At the vdW-DF-cx level, Hf substituting for Zr in YZrZn in Cmcm (1 in 12) shows a DOS within ~0.4 eV of EF of 0.859 states/eV per atom.
According to DFT (r2SCAN), a neutral Ni antisite on the Zn site (Ni(Zn)) (site 1 of 5) in tetragonal Y2NiZn7 in No. 115 (30-atom host supercell) has a DOS within ~0.4 eV of EF of 0.561 states/eV per atom.
According to DFT (r2SCAN), monoclinic Ag8Ga2Sb in No. 12 has a Debye temperature from elastic constants of 199.6 K.
At the DFT (r2SCAN) level, a neutral Pb vacancy (site 2 of 3) in Pb3CdSn3Te7 in P1 (28-atom cell) shows an average outward displacement of the defect's nearest neighbors of 0.003 Å and a largest host-atom relaxation distance of 0.219 Å.
According to DFT (r2SCAN), cubic RhAl2 in No. 225 has a lattice constant a of 5.826 Å, a mass density of 5.269 g/cc, an average nearest-neighbor distance of 2.523 Å and a mean bond length at the Rh site for 8-fold coordination of 2.523 Å.
According to HSE03, cubic Pd2AuZn(110) surface in No. 225 (11.0 Å thin film) has an electron work function of 4.8 eV.
At the HISS level, the (101) surface of Ti2Te in I4/mmm (13.0 Å film) shows an electron work function of 2.5 eV.
At the evGW@r²SCAN level, cubic Tl2MnBr6 in No. 225 shows a calculated Eg of 2.3 eV.